First-principles data

RhSn$_{4}$ (space group P4/nbm, tetragonal), (101)-oriented surface, slab thickness = 8.5 Å
functional: HSE
electronic density of states near the Fermi level (within about 0.2 eV): 0.331 states/eV per atom

ScNiSn, (100)-oriented film, around 10 angstroms thick, outermost tin swapped out for indium
functional: BEEF-vdW
electronic density of states near the Fermi level (within about 0.2 eV): 0.708 states/eV per atom

YNi$_{2}$Cu$_{4}$, (101)-oriented film, approximately 8 Å thick, indexed in the unit cell of the ordered structure
functional: HSE03
electronic density of states near the Fermi level (within about 0.2 eV): 0.446 states/eV per atom

CoNiCu$_{3}$ (space group R3m, rhombohedral), (11$\bar{2}$0)-oriented surface, slab thickness = 6.2 Å
functional: r²SCAN+rVV10
electronic density of states near the Fermi level (within about 0.2 eV): 0.575 states/eV per atom
spin polarization near the Fermi level: -45.08 %
maximum atom-resolved spin moment: 2.115 Bohr magnetons

Ti$_{5}$Ru (space group P6$_{3}$/mmc, hexagonal), (10$\bar{1}$0)-oriented surface, slab thickness = 14.1 Å
functional: HSE
electronic density of states near the Fermi level (within about 0.2 eV): 0.944 states/eV per atom

Ba$_{3}$In$_{4}$Ge$_{2}$ (space group C2/m, monoclinic), (010)-oriented surface, slab thickness = 9.5 Å
functional: HISS
electronic density of states near the Fermi level (within about 0.2 eV): 0.432 states/eV per atom

Ir$_{8}$Pt (space group I4/mmm, tetragonal)
functional: HSE03
electronic density of states near the Fermi level (within about 0.2 eV): 0.853 states/eV per atom

TiAgIn (space group C2/m, monoclinic), (100)-oriented surface, slab thickness = 14.3 Å
functional: HSE12
electronic density of states near the Fermi level (within about 0.2 eV): 0.278 states/eV per atom
spin polarization near the Fermi level: -4.90 %
maximum atom-resolved spin moment: 1.524 Bohr magnetons

Nb$_{5}$Mo$_{3}$ (space group P4/mmm, tetragonal), (110)-oriented surface, slab thickness = 4.5 Å
functional: r²SCAN+D3(BJ)-ATM
electronic density of states near the Fermi level (within about 0.2 eV): 1.332 states/eV per atom

CrPd2Au6 (space group C2/m), (010) surface, 7.9 Å film
functional: WC
remark: not the ground state
electronic density of states near the Fermi level (within about 0.2 eV): 0.432 states/eV per atom
spin polarization near the Fermi level: 32.49 %
maximum atom-resolved spin moment: 4.247 Bohr magnetons

La$_{3}$RhSe$_{2}$, (001)-oriented film, ca. 9 Å thick, in the ordered crystal's own setting, outermost Se sites occupied by S
functional: HSE
electronic density of states near the Fermi level (within about 0.2 eV): 0.413 states/eV per atom

Y2ZnSn (space group P21/m), (010) surface, 8.4 Å film
functional: DFT-LDA
electronic density of states near the Fermi level (within about 0.2 eV): 0.971 states/eV per atom

NbV$_{4}$W$_{5}$ (space group P4/mmm, tetragonal), (110)-oriented surface, slab thickness = 6.5 Å
functional: DFT-LDA
remark: doubtful
electronic density of states near the Fermi level (within about 0.2 eV): 1.093 states/eV per atom

TaCoNi2 (space group I-4m2), (100) surface, 3.6 Å film
functional: HSE
electronic density of states near the Fermi level (within about 0.2 eV): 0.543 states/eV per atom

W$_{3}$MoCr$_{2}$ (space group P4/mmm, tetragonal), (101)-oriented surface, slab thickness = 8.7 Å
functional: r²SCAN+rVV10
electronic density of states near the Fermi level (within about 0.2 eV): 0.891 states/eV per atom

VCr5 (space group Cmmm)
functional: GGA-PBEsol
electronic density of states near the Fermi level (within about 0.2 eV): 0.561 states/eV per atom